First-principles data

At the vdW-DF-C09 level, hexagonal La1 Sc7 (space group P6̄m2, hexagonal) (remark: doubtful: it includes the strain energy of another functional's geometry) shows a mixing enthalpy (reference states: Sc and La, both in space group P63/mmc) of 33.69 meV per atom.